First-principles data

formula	symmetry	case	theory	remark	result
tetragonal FeCoPd2	#139	(100) slab, t_film = 5.6 Å	PBEsol+DMFT	-	largest persistent d-electron local moment in the paramagnet 2.967 Bohr magnetons; largest instantaneous d-shell magnetic moment 3.055 Bohr magnetons
tetragonal InAlS2	#140	(100) slab, t_film = 11.7 Å	r²SCAN+D4	-	electron affinity (EA) 5.1 eV
InAl4P2As3	Imm2	(100) surface, 8.0 Å film	hybrid DFT (HSE06)	-	mean NN distance 2.409 Å; vertical distance between the film's topmost and bottommost nuclei 6.811 Å; closest atom–atom distance 2.331 Å
Co3PtAl4	R3	-	hybrid DFT (HSE06)	doubtful	mean atomic volume 14 Å³ per atom
HfZr5In4	P4/mmm	(110) surface, 4.4 Å film	r²SCAN+SOC	-	electronic density of states near the Fermi level (within about 0.2 eV) 1.721 states/eV per atom
monoclinic Ag2TeO3	#14	(001) slab, t_film = 3.6 Å	HSE12s	-	calculated minimum direct band gap 3.813 eV
GaSe2	-	I-for-Se substitution (2-fold site) in a sheet, site fraction 1/48	vdW-DF	-	VBM depth below vacuum 4.6 eV
tetragonal Rh8Al	#139	neutral Rh monovacancy (next to 1 Al and 11 Rh), Rh-rich limit, 27-atom supercell	MACE-MPA-0 (machine-learned potential)	-	ΔE_f 1.8 eV
orthorhombic Ca2RhIr3Sn4	#21	As-for-Sn substitution (site 2 of 3), site fraction 1/12	hybrid DFT (HSE06)	-	substitution energy E_sub -0.1 eV
TiFeSi	Pnma	neutral Si vacancy, 24-atom cell	hybrid DFT (HSE06)	-	electronic density of states near the Fermi level (within about 0.4 eV) 0.295 states/eV per atom
hexagonal MnFe2Co	#187	(11-20) slab, t_film = 4.9 Å	HISS	doubtful	vacuum work function 3.9 eV
rhombohedral MgLaAu4Zn2	#166	(10-10) slab, t_film = 6.4 Å	vdW-DF-cx	-	electronic density of states near the Fermi level (within about 0.2 eV) 0.471 states/eV per atom
trigonal AlGeTe3	#162	two-dimensional (2D) nanosheet, thickness 1 layer	r²SCAN+D3(BJ)	-	electron effective mass m* 0.26 m_e
hexagonal TaFeGe	#189	-	SevenNet-0 (machine-learned potential)	-	Hill shear modulus 41.17 GPa; E_Hill 115.3 GPa; stiffness matrix element C11 232.0 GPa; stiffness matrix element C12 170.8 GPa; stiffness matrix element C13 174.7 GPa; stiffness matrix element C33 223.4 GPa
monoclinic Hf3Ti2Se8Te2	#8	two-dimensional (2D) nanosheet, 2 ML	r²SCAN+D3(BJ)	-	cleaving energy 0.4 J/m2
tetragonal CaCuBN	#129	Na-for-Ca substitution, site fraction 1/8	DFT (r2SCAN)	-	lattice constant a 3.513 Å; lattice constant c 7.908 Å; ⟨d⟩ from the doped site to its 5 NNs 2.509 Å; lattice volume change on a per-atom basis 0.045 %
tetragonal Fe6CoNi3	#99	Ag-for-Fe substitution (site 1 of 6), 8.33% Ag doping	DFT (r2SCAN)	doubtful: the cells may differ in a second way, such as a distortion that only some of them made, so their differences needn't come from the stated change	electronic density of states near the Fermi level (within about 0.4 eV) 0.751 states/eV per atom; spin polarization near the Fermi level -65.08 %
monoclinic YMoN3	#11	(110) slab, t_film = 8.9 Å	DFT-LDA	-	electron affinity (EA) 4.4 eV
tetragonal MnPd9Ag2	#123	Cu-for-Pd substitution (site 1 of 4), site fraction 1/18	PET-OMat-S (machine-learned potential)	-	substitution energy E_sub -0.1 eV
VNbCSn	P-6m2	(11-20) surface, 7.9 Å film	DFT (r2SCAN)	-	mean NN distance 2.242 Å; vertical distance between the film's topmost and bottommost nuclei 7.045 Å; closest atom–atom distance 1.946 Å
Mg3Zr2TaZn3Sn3	P-1	-	DFT-LDA	-	electronic density of states near the Fermi level (within about 0.4 eV) 0.449 states/eV per atom
trigonal HfWC	#157	Nb-for-W substitution, 16.7% Nb doping	DFT-LDA	-	electronic density of states near the Fermi level (within about 0.4 eV) 0.529 states/eV per atom
orthorhombic Zr3GaN	#63	-	DFT (PBEsol)	-	softest optical mode frequency at q = 0 (negative if unstable) 115.3 cm-1
trigonal HfPt2O6	#162	(10-10) slab, t_film = 13.5 Å	DFT (PBEsol)	-	E_surf 2.5 J/m2